Task: estimate the r2SCAN ΔSCF on r2SCAN+rVV10 geometries result for a surface Hf atom (bonded to 6 O and N, and to F of the adsorbate; 1.4 Å below the adsorbate-free surface's top heavy atom) beside reacted XeF2 (split into Xe (with no bond to the surface) and 2 × F (on Hf)) on aminated (001)-oriented monoclinic HfO2 with surface densities of 3.8 nm⁻² for bridging NH2 and 3.8 nm⁻² for bridging OH (coverage 0.95 per nm²) (remark: its lab check passed, but had no case like this; the surface is metastable, as it has a lower form; its calibration, in a metal, may not carry over; other products may be lower; less sure for a transition metal in a compound).
Answer: core-level Hf 4f7/2 binding energy (from the vacuum level of the adsorbate-free surface, calibrated to one measured line) 21.02 eV

Task: estimate the r2SCAN+rVV10 result for the reaction H2O(g) + CH3* → OH* + CH4(g) (exchange with a surface group; the molecule's H atom bonds to the surface group's C atom, and the rest of the molecule stays on the surface) at a surface In atom on otherwise H-covered InN(0001) (H on three top atoms in four, a neighbouring In bears H, 1.30 nm² cell).
Answer: zero-point correction to the activation barrier (from the adsorbed state) -0.13 eV, zero-point correction to the transition-state energy (relative to the separated reactants) -0.03 eV, zero-point correction to the adsorption energy before reaction 0.10 eV and zero-point correction to the reaction energy (from the separated reactants to the separated products) 0.04 eV

Q: What does RPBE give for diffusion of N along the (10-12)[1-210] symmetric tilt GB in hcp Ru (remark: the same calculation in r2SCAN missed its lab check)?
A: The segregation energy from its most stable site in bulk Ru (negative if bound) is -0.97 eV.

Q: What does rev-vdW-DF2 give for the reaction Ir(EtCp)(chd)* → Ir(cyclo[C(CHCH3)CHCHCHCH])(chd)* + H* on Ir(211) precovered with 7.7 NH per nm² (1.82 nm² cell, chd: 1,3-cyclohexadiene) (remark: this method missed its lab check on clean surfaces' barriers)?
A: The energy of the transition state relative to the gas-phase reactant is -0.91 eV.

Q: What does HSE06 on r2SCAN geometries give for a single Ir interstitial in silicon-rich amorphous SiN:H with 13% H content (charge 0, mean over cells) (remark: not checked against measurements; the glass is a bond-switching model; a lower path may be missing)?
A: The barrier to migrate 10 Å from its lowest site is 4.33 eV.

Q: What does PBEsol on r2SCAN+rVV10 geometries give for a free-standing (100) film of 6 cation layers cut from polar orthorhombic (Pca21) HfO2 (polar axis c, 1×2 cell, bare, doped with 1 La for Hf and 1 F for O per 51 Å² cell, dopants in the middle layers) (remark: not checked against measurements)?
A: The solution energy (taking up hexagonal La2O3 and HF and giving off monoclinic HfO2 and H2O) is -0.084 eV per La and the magnitude of the change on doping in the vacuum-level step is 0.11 eV.

Q: What does GGA-PBEsol give for Pd_i diffusion in GaAs (path: the lowest for long-range travel, charge 0) (remark: a rival form or path lies close; an unconfirmed saddle; the same calculation in r2SCAN missed its lab check)?
A: The lowest principal value of the saddle's elastic dipole less the ground state's orientation average (positive if it expands the crystal) is -2.7 eV, the middle principal value of the saddle's elastic dipole less the ground state's orientation average (positive if it expands the crystal) is -1.9 eV and the highest principal value of the saddle's elastic dipole less the ground state's orientation average (positive if it expands the crystal) is -1.3 eV.

Task: estimate the r2SCAN+rVV10 result for the reaction Ge-O + HCl → Ge-Cl + H-O of one molecule with one Ge-O bond in GeO2 (amorphous) (at one 1.74 Å bond picked as typical, with the attacked Ge bonded to 4 O, and the leaving O to 2 Ge at an angle of 126° to the bond, at the transition state) (remark: a learned potential made the glass; the highest of 2 saddles; the attacked bond doesn't fully break).
Answer: distance from the attacked Ge to the leaving O 1.90 Å, distance from the attacked Ge to the molecule's Cl 2.63 Å, distance from the molecule's Cl to the transferred H 2.09 Å and distance from the leaving O to the transferred H 1.00 Å

Task: estimate the r2SCAN+rVV10 on rescaled r2SCAN geometries result for P bound to the Ta vacancy in TaC in Fm-3m (remark: not checked against measurements; the small cell strains the interstitial, raising its energy).
Answer: log10 of the vacancies per host atom needed to trap half of the P (100 °C) -82.5, log10 of the vacancies per host atom needed to trap half of the P (400 °C) -45.8 and log10 of the vacancies per host atom needed to trap half of the P (800 °C) -28.8

Q: What does ωB97X-D3(BJ) give for the homogeneous gas reaction in which ReF6 and Al(C2H5)3 swap ligands to yield Re(C2H5)F5 and Al(C2H5)2F?
A: The Re-C distance (new bond in the first product) is 2.08 Å, the Re-C Mayer bond order (new bond in the first product) is 1.04, the Hirshfeld charge on the Re in the first product is 0.83 e, the Al-F distance (new bond in the second product) is 1.67 Å, the Al-F Mayer bond order (new bond in the second product) is 1.06 and the Hirshfeld charge on the Al in the second product is 0.63 e.

Task: estimate the r2SCAN+rVV10//rev-vdW-DF2 result for the reaction MoBr4* → MoBr3* + Br* on Mo(110) precovered with 10.7 O per nm² (1.12 nm² cell) (remark: the same calculation in rev-vdW-DF2 missed its lab check on clean surfaces' barriers; a bond is so stretched that an adsorbate may be little more than its pieces; the layer rearranges into a higher form than its reference, and a lower one may exist; it may split as it lands; the layer has a lower arrangement that the search missed).
Answer: activation barrier from the adsorbed reactant 0.10 eV

Q: What does r2SCAN+rVV10 give for the band of the O-H stretch of hydrogen-bonded OH bonded to Ga and In (the lower in wavenumber of 2 such; one mode per cell) at the reacting site before the step O-H* + O-SiH2(NEt2)* → (O)2SiH2* + HNEt2 (earlier: SiH2(NEt2)2 binds at O-H and loses NEt2 as HNEt2) on amorphous InGaZnO4 slab bearing 6.9 OH per square nanometer of surface (1.2 nm² cell) (remark: such values missed their lab check in r2SCAN+rVV10; one small patch, and a learned potential made the glass)?
A: The harmonic wavenumber is 3249 cm-1 and the harmonic wavenumber with D in place of H is 2371 cm-1.

Task: estimate the r²SCAN result for an O atom (bonded to 1 In, 1 Ga and 2 Zn; 3.04 Å from the defect) at an O vacancy holding one H (charge +1; as H on metal; the missing O was bonded to 4 Zn; nearest metals Zn at 1.9 Å, Zn at 1.9 Å, Zn at 1.9 Å, Zn at 2.2 Å and Ga at 3.4 Å) in a-InGaZnO (In:Ga:Zn = 5:1:6) (remark: such values missed their lab check; a learned potential made the glass).
Answer: quadrupole coupling C_Q of ¹⁷O 2.07 MHz and field-gradient asymmetry η 0.84

Q: What does r²SCAN give for Al substituting for Si at the C-core basal-plane 90° Shockley partial in SiC in P63mc (4H polytype, Burgers vector 1/3⟨1-100⟩, line along ⟨11-20⟩, glide plane (0001), core structure: glide set, with the single-period reconstruction, one defect per 12.3 Å of line) (remark: this method missed its lab check in Si)?
A: The binding energy to the dislocation (positive if they attract, charge -1) is 0.48 eV.

Task: estimate the PW6B95-D3(BJ)//ωB97X-D3(BJ) result for gas-phase abstraction from RhH(PF3)4 by CH3 to form Rh(PF3)4 and CH4 (remark: the same calculation in ωB97M-V missed its lab check on transition metals' reaction enthalpies).
Answer: reaction enthalpy at 298 K -130.2 kJ/mol

Task: estimate the r2SCAN+rVV10 result for one S atom on free-standing monolayer h-BN with a 21.8° tilt boundary of pentagons and heptagons, with B-B bonds (the relaxed defect's two sides differ, and one is called the upper, at the transition state for passing through) (remark: bonds of the sheet break open).
Answer: net spin moment 0.00 μB

Task: estimate the r2SCAN molecular dynamics result for the recoil ejection of HF from the surface of α-cristobalite SiO2(101) with 4.9 single silanols per nm², then modified (added HF: 3.7 per nm²) (kick along the outward normal to the group HF as a whole, which has no covalent bonds to the surface and whose F lies 0.45 Å below the highest atom, 1.63 nm² cell at 0 K, one trajectory after a recoil of 1.359 eV, the departing fragment being the kicked atoms with any ligands that hung on them, less any that have broken away) (remark: may be off, as the trajectory didn't conserve energy well).
Answer: greatest force pulling the departing fragment back 0.52 eV/Å and rise of the departing fragment at the greatest force 2.57 Å

Q: What does optB88-vdW//rev-vdW-DF2 give for the reaction AlH(CH3)2* → Al(CH3)2* + H* on Al-terminated RuAl(100) precovered with 3.1 (Cp) per nm² (1.61 nm² cell) (remark: the same calculation in rev-vdW-DF2 missed its lab check on clean surfaces' barriers; it binds differently on the clean surface; the clean surface's cell may differ in width)?
A: The energy of the transition state less that on the clean surface, both relative to the gas is 0.82 eV.

Q: What does ωB97X-D3(BJ) give for the reactant complex of the gas-phase ligand exchange WH2Cp2 + Al(C2H5)3 → WH(C2H5)Cp2 + AlH(C2H5)2 (singlet)?
A: The entropy at 298 K and 1 bar relative to the separated reactants is -197.1 J/(mol K), the W-Al distance (additional bond between the two reactants) is 3.03 Å, the W-Al Mayer bond order (additional bond between the two reactants) is 0.33, the H-Al distance (additional bond between the two reactants) is 2.23 Å, the H-Al Mayer bond order (additional bond between the two reactants) is 0.15 and the total Hirshfeld charge on the first reactant's atoms is 0.38 e.

Q: What does B2GP-PLYP-D3(BJ)//ωB97X-D3(BJ) give for the gas-phase dissociative ionization e⁻ + VCl3(NHtBu) → VCl3 + NHtBu⁺ (rearranged) + 2 e⁻ (remark: not checked against measurements; spin-contaminated)?
A: The thermochemical threshold energy at 0 K is 7.45 eV.

Task: estimate the RPBE on rescaled r2SCAN geometries result for a freestanding NW (wire axis ∥ [100], D = 0.81 nm) of OsSi in Pm-3m (12 atoms per repeat, as Os6Si6) (remark: functionals differ widely on its moments; its moments gain little, and may vanish with more k-points).
Answer: density of states at the Fermi level 0.976 states/(eV atom)

Q: What does G0W0@ωB97X-D3(BJ)//ωB97X-D3(BJ) give for gaseous CHF2Br (name: bromodifluoromethane)?
A: The binding energy of occupied level 7 (counted from the highest, with levels of like energy grouped) is 18.6 eV and the binding energy of occupied level 8 (counted from the highest, with levels of like energy grouped) is 19.8 eV.

Task: estimate the LAK on r2SCAN geometries result for an In atom (neighbours O at 2.07, 2.13, 2.14, 2.16 and 2.26 Å; nearest metal Zn at 3.09 Å; 3.61 Å from the defect) at interstitial H (charge +1; as a hydroxyl; nearest metals In at 2.5 Å, In at 2.6 Å, Zn at 2.6 Å, In at 2.7 Å and Zn at 2.7 Å) in a-InGaZnO (In:Ga:Zn = 5:1:3) (remark: such values missed their lab check, which had only other elements; a learned potential made the glass).
Answer: quadrupole coupling C_Q of ¹¹⁵In 266 MHz and field-gradient asymmetry η 0.79

Q: What does HSE06 ΔSCF give for an N atom (bonded to 3 Si at 1.73 to 1.77 Å; 3.2 Å from the defect's centre; 5.2 Å into the amorphous Si3N4 from the other interface) at a Si dangling bond (backed by three N) (charge -1; 5.4 Å into the amorphous Si3N4 from the interface) in a stack of SiO2-on-Si3N4 structure (model no. 2) (remark: atoms' shifts narrowly missed their lab check; one small model of the interface; the defect has rebonded away from its first site)?
A: The core-level N 1s binding-energy shift (relative to the same atom without the defect) is -0.22 eV.

Q: What does HSE give for interstitial Si near the interface of Si4O5N2 on Si(001) (4.4 Å into the amorphous Si4O5N2 from interface 1, bonded to 1 N + 1 O at charge +2, bonded to 1 H + 1 N + 1 O + 1 Si at charge 0) (remark: one site in one model; one charge is only metastable; the defect moves or rebonds away from this site; this method missed its lab check)?
A: The transition level above valence band of Si (+2/0) is -1.09 eV, the transition level below conduction band of Si (+2/0) is 2.22 eV, the transition level above valence band of amorphous Si4O5N2 (+2/0) is 1.27 eV, the transition level below conduction band of amorphous Si4O5N2 (+2/0) is 4.74 eV, the transition level above valence band of Si (+1/0) is -1.73 eV and the transition level below conduction band of Si (+1/0) is 2.86 eV.

Q: What does ωB97M-V/SMD//B3LYP-D4 give for H2PO4⁻-induced splitting of Si(CH3)(NH2)2-NHSiH3 (SiCN model cluster) at its Si–N bond under aqueous conditions (3 further explicit waters, etchant at 1 mol/L, associative path) (remark: this method missed its lab check; the change with temperature is unreliable; probably overstates the barrier, as another protonated group would leave first; ωB97M-V's Si-N barriers are far below those from measured etch rates)?
A: The Gibbs energy barrier at 80 °C (largest rise from the reactants or any minimum reached first, even off the path) is 39.5 kJ/mol, the log10 of the Eyring rate per bond in s⁻¹ (80 °C, 1 mol/L of etchant) is 7.0, the Gibbs energy barrier at 160 °C (largest rise from the reactants or any minimum reached first, even off the path) is 54.7 kJ/mol and the log10 of the Eyring rate per bond in s⁻¹ (160 °C, 1 mol/L of etchant) is 6.4.

Q: What does r2SCAN+rVV10 on rev-vdW-DF2 geometries give for an ordered monolayer of the alkene C20H40 (Ge-H* + R-CH=CH2 → Ge-CH2CH2R*, R = octadecyl) on H-terminated Ge(111) (one H per surface Ge atom) (3.61 molecules per nm², 1 per cell) (remark: not checked against measurements)?
A: The reaction energy per molecule (from the uncoated surface and the gas, negative if favourable) is -2.94 eV.

Q: What does r²SCAN give for a Ga atom (bonded to 4 O; 2.95 Å from the defect) at interstitial H (charge -1; as H on metal; nearest metals Zn at 1.6 Å, Zn at 1.7 Å, Zn at 2.5 Å, Zn at 3.0 Å and Ga at 3.0 Å) in amorphous oxide of Ga and Zn in the atomic ratio 1:5 (remark: such values missed their lab check; a learned potential made the glass; usually not the lowest form at this charge; includes a lasting rearrangement of the glass)?
A: The quadrupole coupling C_Q of ⁷¹Ga is 10.0 MHz and the field-gradient asymmetry η is 0.66.

Task: estimate the r²SCAN result for a (01-12)-oriented surface of TaN in P-6m2 (WC-type structure, 16.3 Å slab, relaxed in the 1×1 cell, cut between atomic planes 0.42 Å apart, with N outermost on one side and Ta on the other, on the side cut with Ta outermost, for the N atom 1.98 Å below the outermost atom) (remark: r2SCAN probably overstates the clean faces' magnetism).
Answer: outward displacement from the bulk site 0.00 Å, lateral displacement from the bulk site 0.01 Å, Bader charge -1.60 e, shortest N-Ta distance 2.119 Å and atomic magnetic moment 0.01 μB

Task: estimate the harmonic transition-state theory on rev-vdW-DF2 result for the reaction Ni(EtCp)* → Ni* + (EtCp)* on Al-terminated Ni2Al3(10-11) (remark: this method missed its lab check on barriers; the surface itself rearranges; DFT didn't follow the whole path).
Answer: log10 of the forward rate constant in s⁻¹ (200 °C) -5.8, log10 of the forward rate constant in s⁻¹ (300 °C) -2.6 and log10 of the forward rate constant in s⁻¹ (400 °C) -0.4

Task: estimate the r2SCAN on r2SCAN+rVV10 geometries result for a Cl atom (bonded to Ta, and to Si of the surface) of intact adsorbed TaCl5 on (100)-oriented Si0.5Ge0.5 with a bare surface (tilted dimers, p(2×2) superstructure) (coverage 0.82 per nm²) (remark: one random arrangement of the alloy; partly dissociated, with a bond stretched by over 18%).
Answer: Bader charge of Cl (ground state) -0.72 e, Bader charge of Cl (with the core hole, counting its charge) -0.06 e and adsorbate's gain of Bader electrons with the core hole (which overstates the charge transfer) 0.23

Q: What does r2SCAN+rVV10//rev-vdW-DF2 give for Rh(CH2CHCH2)(CO)2* → Rh(CH2CHCH)(CO)2* + H* on Si-terminated RhSi(011) (MnP type, b < a < c) with 20.2 Rh nm⁻² preadsorbed (1.58 nm² cell) (remark: the same calculation in rev-vdW-DF2 missed its lab check on clean surfaces' barriers; the barrier may be too high, as the path starts above the reactants' lowest state)?
A: The energy of the transition state relative to the gas-phase reactant is -4.30 eV.